Simulation summary

An O atom (bonded to 3 Ga; 3.64 Å from the defect) at interstitial H (charge -1; as a hydroxyl; nearest metals Ga at 2.3 Å, In at 2.8 Å, In at 2.9 Å, In at 3.2 Å and In at 3.3 Å) in am-InGaZnO4 was studied in LAK on r2SCAN geometries (remark: such values missed their lab check; a learned potential made the glass; it may ionize in a larger cell; metals trap two of the electrons, and in HSE06 such forms are almost never as stable as charge +1), where its ¹⁷O quadrupole coupling constant (C_Q) equals 3.60 MHz.
The reaction O-H* + Ru(tmm)(CO)3 → O-Ru(CO)3(tmm·H)* (Ru(tmm)(CO)3 = tricarbonyl(trimethylenemethane)ruthenium) at a full inhibitor layer of acetic acid (bound by AcOH + OH* → C2H3O2* + H2O; 3.4 per nm²), less one molecule per cell, on a-SiO2 with a surface OH coverage of 4.1 per nm² (1.45 nm² cell, gas at 10 Pa) was studied in transition-state theory on r2SCAN+rVV10 (remark: not checked against measurements; one patch of a glass that a learned potential made; the product can fall back, so it assumes a further step that takes 1 s; the slab has a lower form; with estimated vibrations), where its log10 of the site-normalized net reaction rate in s⁻¹ at 150 °C, with competing channels neglected equals -10.8, its log10 of the site-normalized net reaction rate in s⁻¹ at 250 °C, with competing channels neglected equals -11.1 and its log10 of the site-normalized net reaction rate in s⁻¹ at 350 °C, with competing channels neglected equals -11.6.